## [Ti(C₃H₄O₃)(OH)₂(H₂O)₂] in water, distorted octahedral, singlet, ligand bound by 1 alcohol O and 1 carboxyl O; ligand, in any protonation state: L-lactate
ωB97M-V/SMD//B3LYP-D4 with no outer waters results
E_HOMO: -9.946 eV
LUMO energy level (E_LUMO, potentially a diffuse state): 0.532 eV
implicit solvation energy: -183.3 kJ mol⁻¹
dipole magnitude: 13.75 D